## WC-type NbN, shear strain of +1.5% between the [1-100] and [0001] directions
r2SCAN meta-GGA results
nearest-neighbor distance averaged over all atoms: 2.214 Å
d<sub>min</sub>(N–first shell): 2.214 Å
longest N–X distance (X = first-shell neighbor): 2.247 Å

## scheelite-type YVO4 (I41/a)
TASK results
reciprocal of the direction-averaged inverse hole effective mass: 2.467 m_e

## Pd2AuTe6 (P-31m), +2.4% biaxial strain in the (0001) plane, other dimensions held
r2SCAN meta-GGA results
nearest-neighbor distance averaged over all atoms: 2.769 Å
d<sub>min</sub>(Au–first shell): 2.880 Å
longest Au–X distance (X = first-shell neighbor): 2.880 Å

## Ru<sub>2</sub>Co<sub>5</sub> (C2/m, monoclinic)
r2SCAN meta-GGA results
remark: doubtful: it includes the strain energy of another functional's geometry
E<sub>form</sub>: 0.21 eV atom⁻¹

## TaSi<sub>5</sub>C<sub>6</sub> (P-4m2, tetragonal)
r2SCAN meta-GGA results
C33: 380.3 GPa
C44: 146.3 GPa
ν<sub>H</sub>: 0.243
longitudinal acoustic velocity (polycrystalline average): 9.004 km s⁻¹
v<sub>t</sub> (polycrystal): 5.247 km s⁻¹
θ<sub>D</sub> from elastic constants: 779.3 K

## In<sub>2</sub>Se (P6<sub>3</sub>/mmc, hexagonal), under 4 GPa pressure
DFT (PBEsol) results
average DOS within approximately ±0.2 eV of the Fermi level: 0.415 states/eV per atom
relative enthalpy ΔH vs. the Pnnm polymorph: -58.73 meV atom⁻¹

## Hf7Si (I4/mmm)
r2SCAN meta-GGA results
remark: doubtful: two programs disagree under PBEsol
extinction coefficient κ (λ = 589 nm): 3.137

## ordered Cd<sub>0.6</sub>Zn<sub>0.4</sub>S<sub>0.2</sub>Se<sub>0.8</sub> (R3m, rhombohedral)
MACE-MPA-0 (machine-learned potential) results
E<sub>form</sub>: -0.66 eV atom⁻¹

## RhRuTi<sub>4</sub> (P4/mmm, tetragonal)
PET-OMat-S (machine-learned potential) results
C44: 77.50 GPa
ν<sub>H</sub>: 0.294
longitudinal acoustic velocity (polycrystalline average): 5.997 km s⁻¹
v<sub>t</sub> (polycrystal): 3.242 km s⁻¹
θ<sub>D</sub> from elastic constants: 433.4 K

## Al<sub>6</sub>OsReU<sub>4</sub> (P-3m1, trigonal), ε_[0001] = +4.5%, uniaxial
DFT-LDA results
volume per atom: 17.5 Å³ per atom

## Mn2Sn (P-62m)
PBEsol+DMFT results
largest lasting magnetic moment of any d shell in the paramagnetic regime: 3.246 μ_B
largest instantaneous d-electron local moment: 3.452 μ_B

## Sr2Zn2GeSn (P-6m2)
PET-OMat-S (machine-learned potential) results
bulk modulus: 39 GPa

## Ni<sub>2</sub>IrV<sub>2</sub>Si<sub>4</sub> (P3m1, trigonal), uniaxial strain ∥ [0001]: +2%, transverse dimensions constant
rMS-RPBEl results
average DOS within approximately ±0.2 eV of the Fermi level: 0.430 states/eV per atom
spin polarization near the Fermi level: 34.84 %
largest local magnetic moment (spin contribution): 0.781 μ_B

## NbZr<sub>3</sub>CN<sub>3</sub> (Amm2, orthorhombic)
LAK results
average DOS within approximately ±0.2 eV of the Fermi level: 0.309 states/eV per atom

## O1-NiO2 (P-3m1)
r2SCAN+rVV10 results
conduction-band effective mass: 0.76 m_e

## C<sub>2</sub>H<sub>2</sub>BClF<sub>3</sub>N (P-1, triclinic), under 0.5 GPa pressure
rVV10 results
remark: doubtful
reciprocal of the direction-averaged inverse hole effective mass: 4.021 m_e

## AlAg<sub>2</sub> (Cmmm, orthorhombic), ε_[010] = -0.5%, uniaxial
r2SCAN meta-GGA results
a: 4.189 Å
cell length b: 12.41 Å
c-axis lattice parameter: 3.791 Å
crystal density: 8.177 g/cm^3
nearest-neighbor distance averaged over all atoms: 2.782 Å
d<sub>min</sub>(Al–first shell): 2.769 Å
measured: unstrained AlAg2 (Mg type (hP2), P63/mmc): density = 8.12 g/cm³

## ordered HfZrCSe<sub>0.5</sub>S<sub>0.5</sub> (P-6m2, hexagonal), ordering with P-6m2 symmetry, 37% of pairs unlike
PET-OMat-S (machine-learned potential) results
energy measured from that of the P-6m2 ordering with an unlike-pair fraction of 32%: 1.615 meV atom⁻¹

## In4AlN4As (I-4m2)
MACE-MPA-0 (machine-learned potential) results
volume per atom: 16.8 Å³ per atom

## Co<sub>6</sub>SiSb (P4/mmm, tetragonal)
HSE06 hybrid DFT results
remark: doubtful
net magnetic moment μ: 0.05 Bohr magnetons per atom

## NbSi<sub>2</sub>O<sub>6</sub> (P-31m, trigonal)
PBEsol+SOC results
theoretical band gap: 0.00 eV

## WZn<sub>3</sub>N<sub>4</sub> (I-42m, tetragonal)
DFT (PBEsol) results
a: 4.604 Å
c-axis lattice parameter: 9.100 Å
crystal density: 7.507 g/cm^3
nearest-neighbor distance averaged over all atoms: 1.933 Å

## PbCs<sub>2</sub>Cl<sub>5</sub>Br (I4mm, tetragonal)
DFT-LDA results
theoretical band gap: 0.89 eV

## Be<sub>3</sub>SeTe<sub>2</sub> (Cc, monoclinic)
HSE03 results
theoretical E<sub>g</sub> (direct): 2.909 eV

## SnPtU (P-62m, hexagonal), ε_[1-100] = +1.5%, uniaxial
DFT (PBEsol) results
average DOS within approximately ±0.2 eV of the Fermi level: 2.449 states/eV per atom
spin polarization near the Fermi level: 73.99 %
largest local magnetic moment (spin contribution): 2.250 μ_B
strain energy: 1.071 meV atom⁻¹
σ (uniaxial, tension positive): 0.954 GPa

## In<sub>4</sub>SiS<sub>3</sub> (P2/c, monoclinic)
HSE06 hybrid DFT results
average DOS within approximately ±0.4 eV of the Fermi level: 0.204 states/eV per atom

## defect chalcopyrite Al<sub>2</sub>CdSe<sub>4</sub>, (001) biaxial strain, ε = -0.8%
DFT-LDA results
conduction-band effective mass: 0.18 m_e

## Fe<sub>3</sub>Nb (Pm-3m, cubic)
PBEsol+DMFT results
theoretical band gap: 0.00 eV

## Pd5PbAs (P4/mmm)
r2SCAN meta-GGA results
volume per atom: 16.8 Å³ per atom

## BaSbTe<sub>2</sub>F (P2<sub>1</sub>/c, monoclinic)
rVV10 results
lowest q = 0 optical phonon frequency ν<sub>opt</sub> (minus sign if imaginary): 24.32 cm-1

## Zn6SSe2Te3 (Pm), -1.5% biaxial strain in the (001) plane
PET-OMat-S (machine-learned potential) results
strain energy: 3.932 meV atom⁻¹
average in-plane stress (tensile positive): -1.670 GPa

## AlRh<sub>2</sub>Ti (Fm-3m, cubic)
LAK results
E<sub>form</sub>: -1.03 eV atom⁻¹